DFT results

formula, space group, system, theory, volume [Å³/atom]
AsIn6N5, P31m, -1.6% uniaxial strain parallel to [11-20], r²SCAN, 17
Ni7Pd5, Cmmm, -, MACE-MPA-0 (machine-learned potential), 13
AgIn9Ni5, P31m, under biaxial strain of -1% in the (0001) plane, GGA-PBEsol, 18
FeSc4, I4/m, -, r²SCAN, 21
NpTe, Fm-3m, -, DFT-LDA, 27
GeO4Si, Fdd2, +1.5% uniaxial strain parallel to [001], rigid-ion Morse (force field), 15
CSe2, Cmce, -, r2SCAN+rVV10, 28
FeHfPtSi2, I-4m2, -, GGA-PBEsol, 14
BaO12Sr3Ti4, Amm2, -, r²SCAN, 12
Hf3Zr2MnGaSb2, Amm2, spins alternating (100) planes, HSE03, 22
Co4EuP3, P4/mmm, -, SevenNet-l3i5 (machine-learned potential), 14
Ag5Au5Pt2, Pmmm, -, GGA-PBEsol, 16